{"formula": "Ba2Ga3Sn", "sg": "Pmm2", "xc": "PET-OMat-S (machine-learned potential)", "remark": "without LO-TO splitting", "highest phonon wavenumber at q = 0 (without LO–TO splitting) [cm-1]": 200}
{"formula": "T′-La2CuO4", "sg": "I4/mmm", "case": "+2% biaxial strain in the (110) plane", "xc": "r2SCAN", "εzz (z normal to the (110) plane) [%]": -0.973}